DFT results

Task: estimate the r2SCAN result for PdPt$_7$Si$_4$ [I$\bar{4}$2m].
Answer: mass per unit volume 14.22 g cm⁻³, nearest-neighbor distance averaged over all atoms 2.467 Å, lattice constant a 5.577 Å, lattice parameter c 11.90 Å, average distance between Pt and its 10 nearest neighbours 2.698 Å and average distance between Pd and its 10 nearest neighbours 2.699 Å

Q: What does r2SCAN give for Au$_3$Sn$_2$Pb [R32]?
A: The mass per unit volume is 12.01 g cm⁻³, the nearest-neighbor distance averaged over all atoms is 2.837 Å, the lattice constant a is 7.661 Å and the mean Au-site bond distance (CN = 8) is 2.893 Å.

Task: estimate the r2SCAN result for Hf$_2$NbTiN$_2$ [Amm2].
Answer: mass per unit volume 10.29 g cm⁻³, nearest-neighbor distance averaged over all atoms 2.131 Å, lattice constant a 3.163 Å, cell length b 7.531 Å, lattice parameter c 7.124 Å and mean Nb-site bond distance (CN = 3) 2.191 Å

Q: What does r2SCAN give for Ti2Cu3 [C2/m]?
A: The mass per unit volume is 6.970 g cm⁻³, the nearest-neighbor distance averaged over all atoms is 2.575 Å, the lattice constant a is 8.858 Å, the cell length b is 2.952 Å, the lattice parameter c is 6.480 Å and the cell angle beta (conventional cell) is 126.3 deg.

Task: estimate the PBEsol result for In2PdAgAu2 [C2].
Answer: mass per unit volume 13.09 g cm⁻³ and mean Pd-site bond distance (CN = 12) 2.921 Å

Q: What does r2SCAN give for ScRhS [F$\bar{4}$3m]?
A: The mass per unit volume is 5.805 g cm⁻³, the nearest-neighbor distance averaged over all atoms is 2.557 Å, the lattice constant a is 5.905 Å and the mean S-site bond distance (CN = 4) is 2.557 Å.

Task: estimate the r²SCAN+rVV10 result for PbP$_2$Te$_4$ [R$\bar{3}$m].
Answer: mass per unit volume 6.606 g cm⁻³, nearest-neighbor distance averaged over all atoms 2.861 Å, lattice constant a 4.075 Å, lattice parameter c 40.88 Å and mean P-site bond distance (CN = 6) 2.832 Å

Task: estimate the r2SCAN result for AgAu$_5$TaNbS$_8$ [P$\bar{4}$m2].
Answer: mass per unit volume 6.412 g cm⁻³, nearest-neighbor distance averaged over all atoms 2.410 Å, lattice constant a 8.367 Å, lattice parameter c 6.004 Å, average distance between Ag and its 4 nearest neighbours 2.532 Å and average distance between Au and its 4 nearest neighbours 2.506 Å